| crystal | symmetry | functional | magnetic moment [μB/atom] |
|---|---|---|---|
| half-Heusler YPdSb | F-43m, No. 216 | DFT-r2SCAN | 0.00 |
| Ga2MoO5 | C2/m, No. 12 | DFT-r2SCAN | 0.00 |